| formula | space group | system | method | remark | result |
|---|---|---|---|---|---|
| MnPSe4 | C2/m | evaluated at temperature T = 300 K | r2SCAN+rVV10 | metallic, and in good metals electrons carry most of the heat; the lattice part leaves out scattering by electrons, so may be too high | a-axis κph within one 100 nm crystallite 0.93 W/m·K; grain-interior phonon thermal conductivity parallel to b at 100 nm grain size 8.3 W/m·K; intragranular κ_lat along the c axis (grain size 100 nm) 9.2 W/m·K |
| Ca3PN | Pnma | evaluated at temperature T = 300 K | DFT-r2SCAN | - | lattice contribution to the thermal conductivity 3.3 W/m·K; lattice thermal conductivity κ_pure of isotopically pure material 3.3 W/m·K; lattice thermal conductivity at a grain size of 100 nm 2.6 W/m·K; lattice thermal diffusivity 1.9 mm²/s; isochoric heat capacity per unit volume 1.77 MJ/(m³ K); anharmonic phonon line width in % of frequency (heat-capacity-weighted average) 2.6 |
| ordered Mg0.5Zn0.5Te | Cm | - | r2SCAN+rVV10 and r2SCAN | signs depend on the cell's orientation | piezoelectric modulus d31 -2.0 pC/N; piezoelectric modulus d32 0.4 pC/N; piezoelectric modulus d33 1.8 pC/N; piezoelectric modulus d35 0.6 pC/N |
| brownmillerite Ca2FeGaO5 | - | evaluated at temperature T = 300 K | r2SCAN+U | - | lattice contribution to the thermal conductivity 3.4 W/m·K; lattice thermal conductivity κ_pure of isotopically pure material 3.4 W/m·K; lattice thermal conductivity at a grain size of 100 nm 2.7 W/m·K; lattice thermal diffusivity 1.3 mm²/s; isochoric heat capacity per unit volume 2.67 MJ/(m³ K); anharmonic phonon line width in % of frequency (heat-capacity-weighted average) 3.5 |
| AgMg2InS4 | Cm | - | DFT-r2SCAN | - | heat capacity per unit mass at constant volume and 298 K 0.451 J/(g K) |
| Sr5O(PO4)3 | P63/m | - | r2SCAN and HSE06 | - | static relative permittivity 9.1 |
| MgPt5P | P4/mmm | - | DFT-r2SCAN | - | ωp (E ∥ a) 4.4 eV; ħω_p,c 4.5 eV |
| SrCaLaBiO6 | Pc | - | DFT-r2SCAN | - | hull distance 0.0 meV per atom; cohesive energy per atom 5.36 eV/atom; density ρ 6.37 g/cc; spin-orbit-corrected formation energy per atom -2.600 eV/atom |